Task: estimate the r2SCAN result for SrCu2O3 (space group Cmmm) (-1.5% strain applied along the [001] axis).
Answer: volume 13.1 Å³/atom